First-principles data

Crystal  Theory  Spacing [Å]
interface between W(110) and KCl(001)  r2SCAN+rVV10  2.84
interface between Ag(111) and LiCl(110)  r2SCAN+rVV10  2.76
interface between Cu(001) and corundum-type Al$_{2}$O$_{3}$(0001)  r2SCAN+rVV10  1.99
Ir(001) on Sr-ended SrHfO3(101) (orthorhombic perovskite structure)  r2SCAN+rVV10  2.29
interface between Ag(001) and LiGaO$_{2}$(100)  r2SCAN+rVV10  2.09
interface between Pb(001) and baddeleyite-type ZrO$_{2}$($\bar{1}$11)  r2SCAN+rVV10  2.33
interface between Pd(001) and Y$_{2}$Si$_{2}$O$_{7}$(111)  r2SCAN+rVV10  1.96
interface between Ni(001) and LaAlO$_{3}$(10$\bar{1}$4)  r2SCAN+rVV10  1.61
Ta(110) on TiO2-ended SrTiO3(001) (cubic perovskite structure)  r2SCAN+rVV10  1.14
interface between Ag(111) and Li$_{2}$O(111)  r2SCAN+rVV10  2.60
interface between Cu(111) and CaO(110)  r2SCAN+rVV10  2.30
In(101) on Ca-ended CaZrO3(010) (orthorhombic perovskite structure)  r2SCAN+rVV10  2.64
interface between Cu(111) and YF$_{3}$(001)  r2SCAN+rVV10  1.99
interface between CuPd(110) and BaWO$_{4}$(001)  r2SCAN+rVV10  2.25
interface between Pd(111) and BaWO$_{4}$(001)  r2SCAN+rVV10  2.27
interface between Ni(001) and β-gallia-type Ga$_{2}$O$_{3}$(100)  r2SCAN+rVV10  2.07
interface between Pd(001) and Sc$_{2}$Si$_{2}$O$_{7}$(111)  r2SCAN+rVV10  1.99
interface between Pd(111) and Li$_{2}$CO$_{3}$(001)  r2SCAN+rVV10  2.60
interface between RuAl(110) and LiYF$_{4}$(112)  r2SCAN+rVV10  2.05
interface between Ir(111) and Ca-terminated CaSnO$_{3}$(010)  r2SCAN+rVV10  2.35
interface between Ni(001) and β-gallia-type Al$_{2}$O$_{3}$(100)  r2SCAN+rVV10  2.16
Ni(111) on CaMoO4(001) (scheelite structure)  r2SCAN+rVV10  1.53
interface between Sn(100) and KBr(001)  r2SCAN+rVV10  3.57
interface between Pb(001) and SnO2-terminated BaSnO$_{3}$(001)  r2SCAN+rVV10  2.25
interface between Ir(001) and Zr-terminated SrZrO$_{3}$(010)  r2SCAN+rVV10  2.07
interface between Tl(0001) and Bi$_{2}$O$_{3}$($\bar{1}$01)  r2SCAN+rVV10  2.81
interface between Pd(111) and polar orthorhombic hafnia-type HfO$_{2}$(110)  r2SCAN+rVV10  2.08
interface between Au(001) and baddeleyite-type ZrO$_{2}$(001)  r2SCAN+rVV10  2.04
interface between Ti(0001) and Hf-terminated SrHfO$_{3}$(010)  r2SCAN+rVV10  1.32
Cu(111) on YVO4(110) (zircon structure)  r2SCAN+rVV10  1.99
interface between TiAl(101) and Mg-terminated KMgF$_{3}$(001)  r2SCAN+rVV10  2.30
interface between Rh(001) and PbWO$_{4}$(101)  r2SCAN+rVV10  2.10